crystal	space group	case	method	remark	highest zone-center phonon frequency [cm-1]
Hg2SSe	P3m1	-2.25% biaxial strain parallel to (0001), zero out-of-plane strain	PET-OMat-S (machine-learned potential)	without LO-TO splitting	241
zirconium aluminum boride (ZrAlB4)	Pmmm	-	PET-OMat-S (machine-learned potential)	without LO-TO splitting	933
Ti-Ru compound TiRu	Pm-3m	in the unit cell of TiFe	DFT (PBE)	without LO-TO splitting	286
TaZrCSi	P4/mmm	-	MACE-MPA-0 (machine-learned potential)	without LO-TO splitting	407
Ga2SeS	-	nanosheet	revPBE+D3(BJ)	without LO-TO splitting	342
rock-salt ZrN	Fm-3m	+0.75% uniaxial strain along [001]	optB88-vdW	without LO-TO splitting	480
Y-Sc-Pb compound YScPb	I4/mmm	in the unit cell of YScGe	DFT (PBE)	without LO-TO splitting	253
HgMgSeTe	R3m	uniaxial ε_[1-100] = -4.5%, ε⊥ = 0	MACE-MPA-0 (machine-learned potential)	without LO-TO splitting	244
FeCo3B4	Cm	-	MACE-MPA-0 (machine-learned potential)	without LO-TO splitting	703
2H-Ag	-	uniaxial [0001] strain of -0.5%	PET-OMAD-S (machine-learned potential)	without LO-TO splitting	171
InScO3	R-3c	-	DFT (PBEsol)	without LO-TO splitting	642
L12 Ni3Cu	-	pressure: 8 GPa	MACE-MPA-0 (machine-learned potential)	without LO-TO splitting	288